Computed values

Ag (Fm3̄m), vacancy-mediated Sc diffusion, on Ag's site, paired with a vacancy of Ag
functional: PBEsol on r2SCAN geometries
remark: not checked against measurements
migration barrier in all three dimensions: 0.69 eV
E_saddle,max (solute hops) − E_min (solute–vacancy pair): 0.64 eV
solute–vacancy binding energy (positive = attractive): -0.05 eV

RhSi (Pnma), v(Rh) migration, self-diffusion, axes b < a < c
functional: optB86b-vdW on r2SCAN geometries
remark: not checked against measurements; activation energies built on it missed their lab check
migration barrier within the (001) plane: 2.66 eV
upper bound on the migration barrier for three-dimensional diffusion: 3.11 eV

ZrC (Fm-3m), Sn migration by the vacancy mechanism, on C's site, paired with a vacancy of C
functional: PBEsol on r2SCAN geometries
remark: not checked against measurements; activation energies built on it missed their lab check
migration barrier in all three dimensions: 3.07 eV
E_saddle,max (solute hops) − E_min (solute–vacancy pair): 2.46 eV

diffusion of the interstitial N along the coincidence interface of RuAl(110) with Ti(0001), matched at 10:18 surface cells, rotated by 5.3°, Ti strained by -2.2% and -4.2%
functional: r²SCAN
remark: this method missed its lab check; an idealized interface; the defect probably lies lower away from the interface
migration barrier along [001]: 0.90 eV
migration barrier along [11̄0]: 0.90 eV
minimum migration barrier over directions, relative to the bulk value: -1.08 eV
migration barrier in the easiest direction minus the bulk's, plus the segregation energy: -3.51 eV

Mo₂C (Pbcn), vacancy-mediated Mg diffusion, on Mo's site, paired with a vacancy of Mo, axes a < c < b
functional: PBEsol on r2SCAN geometries
remark: not checked against measurements; activation energies built on it missed their lab check
migration barrier within the (010) plane: 3.01 eV
upper bound on the migration barrier for three-dimensional diffusion: 3.01 eV
E_saddle,max (solute hops) − E_min (solute–vacancy pair): 1.12 eV

ZrSi2 (Cmcm), Mo migration by the interstitial mechanism, axes c < a < b
functional: PBEsol on r2SCAN geometries
remark: not checked against measurements
migration barrier within the (010) plane: 2.99 eV
upper bound on the migration barrier for three-dimensional diffusion: 5.49 eV
formation energy of the highest transition state for Mo migration, referenced to bulk Mo: 4.57 eV

cubic diamond (C), diffusion of C-site Te via C vacancies, path: the lowest for long-range travel, charge 0
functional: r²SCAN
remark: depends on the cell's size
E_m: 10.71 eV

diffusion of the pair of substitutional Cl and a vacancy on Al sites along the (112)[1-10] symmetric tilt grain boundary in θ-CuAl2
functional: RPBE
remark: not checked against measurements; a path might leave an antisite behind; a lower path may exist
migration barrier along [11̄0]: 1.43 eV
migration barrier along [111̄]: 1.29 eV
minimum migration barrier over directions, relative to the bulk value: 0.19 eV
migration barrier in the easiest direction minus the bulk's, plus the segregation energy: -0.77 eV